DFT results

RPBE-D3//r2SCAN+rVV10 predicts that PF$_5$ on hydroxylated α-cristobalite SiO$_2$(101) with 4.9 Q3 silanols per nm² (coverage 0.61 per nm², reacted: split into POHF4 (with OH from the surface, unbound) and F (on Si), 1 P-F bond opened) (remark: the same calculation in r2SCAN+rVV10 missed its lab check; other products may be lower) has a reactive adsorption energy from the gas (negative if exothermic) of -0.97 eV.
r2SCAN+rVV10//rev-vdW-DF2 predicts that the reaction RuCl2(CO)2* → RuCl(CO)2* + Cl* on Al-terminated RuAl(100) (remark: this method puts whole depositions too far uphill) has an energy of reaction with all species adsorbed separately of -0.41 eV.
LAK on r2SCAN geometries gives a Ga atom (neighbours O at 1.82, 1.83 and 1.87 Å; nearest metal Zn at 2.84 Å; 1.81 Å from the defect) with the most spin in its sphere at an O vacancy (charge +1; the missing O was bonded to 2 Ga and 2 Zn; nearest metals Zn at 1.7 Å, Ga at 1.8 Å, Ga at 2.2 Å, Zn at 2.9 Å and Ga at 3.6 Å) in amorphous Ga-Zn-O with Ga:Zn = 1:2 (remark: not checked against measurements; a learned potential made the glass; the isotropic part lacks core polarization; this form is never the stable one in HSE06) an A$_{iso}$(⁶⁹Ga) of 1104 MHz, a smallest-magnitude principal value of the ⁶⁹Ga hyperfine tensor of 1038 MHz, an intermediate-magnitude principal value of the ⁶⁹Ga hyperfine tensor of 1047 MHz and a largest-magnitude ⁶⁹Ga A-tensor principal component of 1228 MHz.
B3LYP-D4/C-PCM gives aqueous-phase hydrolytic cleavage of the Ge–F bond of Ge(OH)$_3$-F with H$_3$O⁺ as the acid (3 further explicit waters, etchant at 1 mol/L, associative path) (remark: this method missed its lab check; probably too high, as the hydronium must stay beside the bond) a free energy difference at 25 °C between the two points that fix the ωB97M-V barrier (upper minus lower) of 64.6 kJ mol⁻¹.
r2SCAN + Landauer transport predicts that Si at the (221)[1$\bar{1}$0] Σ9 STGB of fcc Rh (substituting for Rh, 4.62 solute atoms per nm²) (remark: this method missed its lab check on pure metals' clean boundaries; may not be converged) has an excess specific resistance relative to the clean boundary of 0.158 fΩ m², a RA of 0.562 fΩ m², a mean reflection coefficient for electrons of 55.9 % and an area-normalised Landauer conductance, G/A of 0.9955 ×10¹⁵ S/m².
HSE06 (partly with r2SCAN force constants) + T-matrix and Boltzmann transport predicts that a C atom occupying a P lattice site in zinc-blende AlP (F$\bar{4}$3m) (charge -1, no free-carrier scattering, 1e20 defects/cm³) (remark: the same calculation in r2SCAN missed its lab check on dopants that give free carriers; the defect's scattering is probably a little low) has a lattice thermal conductivity at 300 K with a boundary scattering length of 20 nm of 11.2 W/(m K), a lattice thermal conductivity at 300 K with a boundary scattering length of 100 nm of 24.5 W/(m K) and a lattice thermal conductivity at 300 K with a boundary scattering length of 1000 nm of 47.6 W/(m K).
r2SCAN+rVV10 predicts that Ce-substituted Pca2₁ Hf$_{0.5}$Zr$_{0.5}$O$_2$, 6.25% of cation sites ((111) film at +3% biaxial strain, one quasi-random Hf15Zr15Ce2O64 cell) has a density of 7.890 g/cm³ and an effective polar-mode frequency of 262 cm^-1.
r2SCAN ΔSCF predicts that a metal with a share of the trapped electrons at interstitial H (charge -1; with two electrons trapped on metals) in amorphous Ga-Zn oxide (Ga:Zn = 1:1) (remark: not checked against measurements; a learned potential made the glass; without the cell's charged background, about 0.2 eV higher per unit of positive charge; some sites may ionize in a larger cell; most sites include a lasting rearrangement of the glass; most sites are probably less stable than at charge +1) has a Ga 2p ⟨ΔE$_b$⟩ over 6 Ga sites (zero at the mean Ga binding energy of the film without defects) of -0.42 eV, a min. ΔBE(Ga 2p) (6 Ga sites, vs. mean Ga BE of the defect-free film) of -0.91 eV, a Ga 2p chemical shift with respect to the average Ga 2p binding energy in the defect-free film, highest of 6 sites where that atom is gallium of -0.12 eV, a Zn 2p ⟨ΔE$_b$⟩ over 10 Zn sites (zero at the mean Zn binding energy of the film without defects) of -0.19 eV, a min. ΔBE(Zn 2p) (10 Zn sites, vs. mean Zn BE of the defect-free film) of -0.70 eV and a Zn 2p chemical shift with respect to the average Zn 2p binding energy in the defect-free film, highest of 10 sites where that atom is zinc of 0.41 eV.